single H atom inserted into amorphous Ni50Zr50, averaged over supercells, no ZPE correction by RPBE on rescaled r²SCAN geometries (remark: the same calculation in r2SCAN missed its lab check on diffusion barriers; the glass itself settled at a site, which makes this unsure; for H in metallic glasses such barriers are mostly above the measured ones; a learned potential made the glass) → activation energy of the diffusion coefficient 0.66 eV
an O vacancy with added 2 F near the interface of amorphous Al2O3 on amorphous InGaZn4O7, 0.7 Å into the amorphous Al2O3 from interface 1 by DFT (r2SCAN) (remark: one site in one model; includes a wider rearrangement of the stack; a lower structure may be missing; not checked against measurements) → dissociation energy into 2 separate interstitial F atoms 3.7 Å into amorphous Al2O3 (positive if bound), Fermi level at the valence band maximum of amorphous InGaZn4O7 1.95 eV, BE (positive if bound) vs. 2 separate interstitial F 3.7 Å into a-Al2O3, EF at the a-InGaZn4O7 gap centre 1.95 eV, dissociation energy into 2 separate interstitial F atoms 3.7 Å into amorphous Al2O3 (positive if bound), Fermi level at the conduction band minimum of amorphous InGaZn4O7 1.95 eV
vacuum-separated ZrO2 (111) slab containing 5 cation planes and constructed from the cubic structure (space group Fm-3m), at +1.5% biaxial strain, bare, held to its symmetry by PBEsol on r²SCAN+rVV10 geometries (remark: not checked against measurements; keeps its phase only while its symmetry is held) → E_surf (mean of both faces, relative to the equally strained crystal) 1.15 J/m^2, total energy minus that of the strain-free bulk P21/c structure 490.6 meV per cation, abs. face-to-face vacuum-level offset 0.00 eV
β-Ga2O3 (C2/m) by HSE06 (partly with r²SCAN force constants) (remark: the longest shear waves are probably too slow) → orientation-averaged slow shear wave velocity 3.26 km/s, angle-averaged fast transverse acoustic (FTA) wave speed 4.17 km/s
N on O's site in amorphous InGaZnO4, at an O site originally bonded to Zn at 1.92 Å, Zn at 1.95 Å, In at 2.09 Å, Zn at 2.22 Å by HSE06 (relaxed in HSE06) (remark: a learned potential made the glass; not checked against measurements, and a related check on crystals missed; the RPA puts such levels lower in energy; one site in one model) → (+/-) charge transition level below the CBM 0.79 eV
atomic Zn adlayer on Ir(111), A = 1.03 nm² by rev-vdW-DF2 (remark: not checked against measurements; lies above a mixture of thinner and denser layers in rev-vdW-DF2) → mean energy of adsorption per adsorbed species at 3.9 nm⁻² (more negative = stronger binding, zero = unbound) -1.77 eV, mean energy of adsorption per adsorbed species at 5.8 nm⁻² (more negative = stronger binding, zero = unbound) -1.82 eV, mean energy of adsorption per adsorbed species at 7.8 nm⁻² (more negative = stronger binding, zero = unbound) -1.82 eV, mean energy of adsorption per adsorbed species at 9.7 nm⁻² (more negative = stronger binding, zero = unbound) -1.86 eV, mean energy of adsorption per adsorbed species at 11.6 nm⁻² (more negative = stronger binding, zero = unbound) -1.86 eV, mean energy of adsorption per adsorbed species at 13.6 nm⁻² (more negative = stronger binding, zero = unbound) -1.90 eV
F_O defect in a-In-Ga-O (In/Ga = 1/2), Ga–O bond distances of 1.87, 1.88 and 2.04 Å at this oxygen site before the defect is introduced by hybrid DFT (HSE06) (remark: a learned potential made the glass; not checked against measurements; one site in one model) → O-vacancy filling reaction energy vs. ½F2 (q_empty = 0, q_filled = +1, EF at CBM, favorable below zero) -4.47 eV, O-vacancy filling reaction energy vs. ½F2 (q_empty = +2, q_filled = +1, EF at CBM, favorable below zero) -4.19 eV
slab model of the orthorhombic Pca21 HfO2 (001) surface (free-standing, 6 cation layers), polar axis along c, 1×2 cell of 52 Å² with 2 Al on Hf sites in the middle layers, 1 O vacancy, and 2 each of OH⁻ added on the positive face and H⁺ on the negative face by r²SCAN+rVV10 (remark: not checked against measurements; the doped film is only metastable) → dissolution energy of α-Al₂O₃ in the host, with monoclinic HfO2 expelled 1.145 eV per Al
m-HfO2(-111), initially bare, θ(HBr) = 10.7 nm⁻², cell area 1.31 nm² by rev-vdW-DF2//r²SCAN+rVV10 (remark: a rebuilt layer, which a real surface needn't reach) → shift of the vacuum level from the unmodified surface, relative to the potential deep in the slab 1.15 eV
Ti(NEt2)4 adsorbed on bare C54-TiSi2(001), molecularly adsorbed at 0.64 per nm² by r²SCAN+rVV10 (remark: not checked against measurements; the thin slab distorts; the surface is metastable, as it has a lower form) → adsorption energy, negative when adsorption is favourable -1.90 eV
an O vacancy near the interface of monoclinic HfO2(001) on amorphous SiO2, 3.5 Å into the monoclinic HfO2 from interface 2, at a site bonded to 3 Hf by DFT (r2SCAN) (remark: one site in one model; the same calculation in HSE06 missed its lab check) → Hubbard U of the defect level, U_eff, with q = -1 as the middle charge state 0.09 eV
amorphous Ga-Zn oxide (Ga:Zn = 1:1), Ga atom (bonded to 4 O at 1.84 to 1.89 Å) (the higher in coupling of 2 such), defect-free, quenched sample 2 by r²SCAN with semicore states (remark: such values missed their lab check; a learned potential made the glass) → ⁷¹Ga C_Q 13.9 MHz
PH3 on W(110) precovered with 0.5 ML O in threefold hollow sites, (2×1) cell, molecularly adsorbed at 0.88 per nm² by vdW-DF2 (remark: at best metastable, as a reacted form is lower in r2SCAN+rVV10) → d_min(P_ads-W_surf) 2.60 Å
ferroelectric lithium niobate (R3c), Sn substituting for Nb by r²SCAN with HSE06 band edges + a polaron self-interaction correction (remark: the host's gap is unsure; the carriers probably lie mostly on the host's atoms; this method missed its lab check) → (3+/0) charge transition level above the VBM 0.95 eV, (3+/0) charge transition level below the CBM 4.08 eV, (0/-) charge transition level above the VBM 1.22 eV, (0/-) charge transition level below the CBM 3.81 eV
bare Ru(0001) slab, reaction [C2H3O2]* + Ru(EtCp)(NC4H4) → EtCp* + [C2H3O2]Ru(NC4H4)* (Ru(EtCp)(NC4H4) = (ethylcyclopentadienyl)(pyrrolyl)ruthenium) at a full inhibitor layer of acetic acid (bound by AcOH → C2H3O2* + ½ H2; 7.6 per nm²), 1.57 nm² supercell, gas pressure 10 Pa by transition-state theory on r²SCAN+rVV10 (remark: not checked against measurements; from a constrained structure, not a true saddle; with estimated vibrations) → log10(ν / s⁻¹) of the reaction out of the adsorbed state at 250 °C 12.9, log10(k/s⁻¹) from the adsorbed state at 250 °C -61.1
the gas-phase reaction [La(NH2)3]2 → 2 La(NH2)3 by a collision-limit estimate on r²SCAN-D4//PBE0-D3(BJ) (remark: not checked against measurements) → log10(k∞,max/s⁻¹) at 200 °C -4.5, log10(k∞,max/s⁻¹) at 300 °C -0.4, log10(k∞,max/s⁻¹) at 400 °C 2.5
wurtzite-phase Al0.67Sc0.33N (0001) layer between two grounded Ru (0001) contacts, 8 cation planes thick, ordered alloy with zigzag chains of the rarer cation, hcp Ru strained to fit the film, abrupt single-domain model, planes counted from the interface that the polarization points away from by r²SCAN+rVV10 (remark: not checked against measurements) → layer-resolved density of states at EF for cation layer 7 0.013 per eV per cation, layer-resolved density of states at EF for cation layer 8 0.050 per eV per cation
V_O in a-In-Ga-Zn-O (In:Ga:Zn = 3:2:1), structure 5, 174 atoms per cell by DD-PBE0 + transition-state theory with r²SCAN prefactors (remark: a learned potential made the glass; not checked against measurements) → log D (base 10, D in cm²/s) at 100 °C with EF pinned at the CBM and trapping in the 0 charge state -26.0, log D (base 10, D in cm²/s) at 200 °C with EF pinned at the CBM and trapping in the 0 charge state -20.6, log D (base 10, D in cm²/s) at 300 °C with EF pinned at the CBM and trapping in the 0 charge state -17.0, log D (base 10, D in cm²/s) at 400 °C with EF pinned at the CBM and trapping in the 0 charge state -14.5
the gas-phase dissociation B(CF3) → B + CF3 by ωB97M-V//ωB97X-D3(BJ) (remark: not checked against measurements) → D_0 3.46 eV
N2O on suspended monolayer hexagonal BN, molecularly adsorbed at 0.74 per nm² by rev-vdW-DF2//r²SCAN+rVV10 (remark: not checked against measurements) → adsorption energy, negative when adsorption is favourable -0.15 eV
niobium (Im-3m), N(i) migration by RPBE + harmonic transition-state theory on rescaled r²SCAN geometries and vibrations (remark: the same calculation in r2SCAN missed its lab check on diffusivities) → log₁₀[D(100 °C)/(m² s⁻¹)] -24.5, log₁₀[D(400 °C)/(m² s⁻¹)] -16.5, log₁₀[D(800 °C)/(m² s⁻¹)] -12.8, Arrhenius activation energy Ea of diffusion at 400 °C 1.33 eV, log₁₀[D₀/(m² s⁻¹)] at 400 °C -6.6
dissociative electron ionisation of an isolated BeCl molecule into Be⁺, neutral Cl and 2 outgoing electrons by PBE0-D3(BJ)//ωB97X-D3(BJ) (remark: not checked against measurements) → thermochemical threshold at 0 K 13.12 eV
tantalum trialuminide (I4/mmm), Ta interstitial, Strukturbericht D0_22 by DFT (r2SCAN) (remark: this method missed its lab check on diffusion in compounds; its lowest form is Ta on Al's site plus Al interstitial) → migration barrier perpendicular to the c axis 2.37 eV, Ea for diffusion in the a–b plane, formation energy included, stoichiometric material at 300 °C 7.83 eV, diffusion barrier within the basal plane with the lowest metastable state along the pathway as the energy zero 1.74 eV, saddle-point energy relative to the unreconstructed defect, in the basal plane 0.60 eV, migration barrier along c 2.50 eV, activation energy for diffusion along c (formation + migration), stoichiometric crystal at 300 °C 7.96 eV
Ti(N(CH3)2)2Cl2 adsorbed on Al-terminated Al3Ti(110) by rev-vdW-DF2 → Ti–Cl bond distance in the adsorbate 2.39 Å
gaseous SnCl4(py), name: tetrachloro(pyridine)tin by ωB97M-V without VV10//ωB97X-D3(BJ) → dipole moment 8.63 D
B1-phase Al0.67Sc0.33N with Lu occupying 16.7% of cation sites, unstressed, disorder represented by a single Al24Sc16Lu8N48 quasirandom cell by DFT (r2SCAN) (remark: not checked against measurements) → unit-cell dimension a 4.352 Å
amorphous Si3N4 with 4.3 NH2 and 4.3 NH per 100 Å² of surface, reaction C4H11O3Si* + H* → C4H10 + H2O3Si* at a full inhibitor layer of butyltrihydroxysilane (bound by Si(nBu)(OH)3 + NH2* → SiC4H11O3* + NH3; 3.4 per nm²), supercell area of 1.16 nm² by transition-state theory on ωB97M-V//r²SCAN+rVV10 (remark: r2SCAN+rVV10 missed its lab check on layers' densities and losses; its edge-sharing tetrahedra may be unusually reactive; one patch of a glass that a learned potential made; the slab has a lower form) → forward activation energy from the Arrhenius equation at 250 °C 3.10 eV, 250 °C rate constant in the forward direction, as log10(k/s⁻¹) -17.5, log10 of the reverse rate constant in s⁻¹ at 250 °C -21.8
near-interface O vacancy in Si4O5N2/Si(001), 4.7 Å into the amorphous Si4O5N2 from interface 1, total charge 0, reaction: among the atoms of Si-Si + H2, a step that breaks H-H and forms Si-H and Si-H by DFT (r2SCAN) (remark: one path at one site in one model; a more direct path may be much lower; may include a change elsewhere in the stack; only H's modes are counted; not checked against measurements) → zero-point energy contribution to the forward reaction barrier for hydrogen (¹H) 0.016 eV, zero-point energy contribution to the forward reaction barrier for deuterium 0.011 eV, ZPVE correction to the reverse reaction barrier with H -0.103 eV, ΔZPE‡_rev (D) -0.073 eV, change in reaction energy due to zero-point energy, for hydrogen 0.119 eV, zero-point energy contribution to ΔE of reaction, with deuterium 0.084 eV
wurtzite Al0.67Sc0.33N co-doped with Mg (2.08% of cation sites) and Ti (2.08% of cation sites), unstressed, disorder represented by a single Al30Sc16TiMgN48 quasirandom cell by DFT-LDA (remark: the same calculation in r2SCAN+rVV10 missed its lab check) → k_t² 29.3 %
amorphous TiO2 with 4.1 OH per nm², reaction [C2H3O2]* + Ru(tmm)(CO)3 → [C2H3O2]Ru(tmm)(CO)2* + CO (Ru(tmm)(CO)3 = tricarbonyl(trimethylenemethane)ruthenium) at a full inhibitor layer of acetic acid (bound by AcOH + OH* → C2H3O2* + H2O; 4.1 per nm²), less one molecule per cell,, 1.46 nm² cell, gas at 10 Pa by transition-state theory on r²SCAN+rVV10 (remark: not checked against measurements; an unconfirmed saddle; one patch of a glass that a learned potential made; with estimated vibrations) → log₁₀ of the net reaction rate per surface site (s⁻¹) at 150 °C, side reactions ignored -16.3, log₁₀ of the net reaction rate per surface site (s⁻¹) at 250 °C, side reactions ignored -13.4, log₁₀ of the net reaction rate per surface site (s⁻¹) at 350 °C, side reactions ignored -11.4
gaseous TaBr5 in the saturated vapor over solid Ta2Br10, molecular solid, C2/m, 3 f.u. per primitive cell by PBE0-D4//rev-vdW-DF2 (remark: the same calculation in rev-vdW-DF2 missed its lab check on differences between like compounds; melting and decomposition are ignored) → yi at T_sat(1 Torr) 1
a-InZnO (In:Zn = 1:2), Zn atom (bonded to 4 O at 1.98 to 2.06 Å), undefected host, quenched structure no. 1 by DFT (r2SCAN) (remark: such values missed their lab check; a learned potential made the glass) → ⁶⁷Zn C_Q 18.4 MHz, asymmetry parameter η of the electric field gradient tensor 0.82